Computed values

| compound | space group | case | method | T_N^MF (HSE06, energy mapping) [K] | HSE06 Weiss constant from a fit to ordered spin states [K] |
|---|---|---|---|---|---|
| Mn2VO5 | C2/c, monoclinic | transition: Néel | HSE06 fit to orders | 133 | -117 |